Compound  Space group  Case  Theory  Remark  Result
cubic BaSrZrTiO6  F-43m, No. 216  -1% isotropic strain within the (001) plane  B3LYP  -  calculated band gap 4.24 eV
Cu2PtNi  Cmmm  -  PBE  -  volume 12.8 Å³/atom
tetragonal Cr2Fe2C  P4/mmm, No. 123  [001] axis strained by +2%, remaining dimensions unchanged  PBE  doubtful  mean distance to the nearest neighbour 2.016 Å; shortest distance from Cr to its first shell of neighbours 1.956 Å; longest distance from Cr to its first shell of neighbours 2.686 Å
cubic Sn3PbTe4  Pm-3m, No. 221  -  PBE  -  volume 33.6 Å³/atom